Crystal; Space group; Case; Method; Remark; Overall reaction energy per atom removed [eV]
HfF4(-111); -; reaction Hf* + 4 F* + 2 CH4(g) → Hf vacancy + HfF2(CH3)2(g) + 2 HF(g) at a top Hf atom (originally bonded to 6 F), 1.78 nm² cell; rev-vdW-DF2//r2SCAN+rVV10; r2SCAN+rVV10 missed its lab check on which materials etch; 6.92
fluorinated rutile SnO2(110) surface with F coverage of 9.3 nm⁻²; -; reaction Sn* + 4 F* + 4 Ga(NMe2)3(g) → Sn vacancy + Sn(NMe2)4(g) + 4 GaF(NMe2)2(g) at a top Sn atom (originally bonded to 5 O and 1 F), in-plane supercell area: 1.29 nm2; ωB97M-V//r2SCAN+rVV10; "r2SCAN+rVV10 missed its lab check on which materials etch; sensitive to the slab's thickness"; 5.32
Ni(s); Fm-3m; etch reaction Ni(s) + Htfac(g) → Ni(tfac)(g) + 0.5 H2(g) (tfac = trifluoroacetylacetonate); r2SCAN+rVV10; -; 2.50
CuCl2(001) facet; -; reaction Cu* + 2 Cl* + 2 PF3(g) → Cu vacancy + CuCl2(PF3)2(g) at a top Cu atom (originally bonded to 4 Cl), in-plane supercell area: 1.67 nm2; rev-vdW-DF2//r2SCAN+rVV10; "not checked against measurements; a lower magnetic state may exist; its electronic state is in doubt"; 1.92
amorphous HfOF2; -; reaction Hf* + 4 F* + HNMe2(g) → Hf vacancy + HfF3(NMe2)(g) + HF(g) at a top Hf atom (originally bonded to 6 F), 1.39 nm² cell; HSE06-D3(BJ)//r2SCAN+rVV10; "r2SCAN+rVV10 missed its lab check on which materials etch; one site of one small amorphous model"; 3.58
six-coordinate site of α-AlF3(01-12); -; reaction Al* + 3 F* + 3 Ga(NMe2)3(g) → Al vacancy + Al(NMe2)3(g) + 3 GaF(NMe2)2(g) at a top Al atom (originally bonded to 6 F), in-plane supercell area: 1.92 nm2; rev-vdW-DF2//r2SCAN+rVV10; r2SCAN+rVV10 missed its lab check on which materials etch; 5.76
F-covered monoclinic ZrO2(-111), 18.0 F atoms/nm²; -; "reaction Zr* + 4 F* + Ga(NMe2)3(g) → Zr vacancy + ZrF3(NMe2)(g) + GaF(NMe2)2(g) at a top Zr atom (originally bonded to 6 F; already out on the surface, 6.4 Å from its lattice site), rebuilt surface structure, A_cell = 1.33 nm²"; r2SCAN+rVV10; "this method missed its lab check on which materials etch; the surface has many rebuilt forms, and lower ones may exist; the surface is metastable, as it has a lower form"; 2.92
SnF4(001) facet; -; reaction Sn* + 4 F* + CH3CN(g) → Sn vacancy + SnF4(CH3CN)(g) at a top Sn atom (originally bonded to 6 F), in-plane supercell area: 1.65 nm2; RPBE//r2SCAN+rVV10; not checked against measurements; 1.00
β-PbF2(111); -; reaction Pb* + 2 F* + 2 SiI4(g) → Pb vacancy + PbI2(g) + 2 SiFI3(g) at a top Pb atom (originally bonded to 7 F), 1.35 nm² cell; HSE06-D3(BJ)//r2SCAN+rVV10; "r2SCAN+rVV10 missed its lab check on which materials etch; may include a rearrangement of the surface; the vacancy's form may be peculiar to r2SCAN+rVV10"; 0.77
CdF2(111) facet; -; reaction Cd* + 2 F* + 2 HNMe2(g) → Cd vacancy + Cd(NMe2)2(g) + 2 HF(g) at a top Cd atom (originally bonded to 7 F), in-plane supercell area: 1.50 nm2; rev-vdW-DF2//r2SCAN+rVV10; r2SCAN+rVV10 missed its lab check on which materials etch; 4.98
GaF3(01-12) at its fivefold site; -; reaction Ga* + 3 F* + 2 Zn(C2H5)2(g) → Ga vacancy + GaF(C2H5)2(g) + 2 ZnF(C2H5)(g) at a top Ga atom (originally bonded to 5 F), 2.01 nm² cell; RPBE//r2SCAN+rVV10; r2SCAN+rVV10 missed its lab check on which materials etch; 1.41
bare MgO(100); -; reaction Mg* + 2 HCl(g) + en(g) → Mg vacancy holding 2 H + MgCl2(en)(g) (en = ethylenediamine) at a top Mg atom (originally bonded to 5 O), 1.41 nm² cell; ωB97M-V//r2SCAN+rVV10; not checked against measurements; -1.18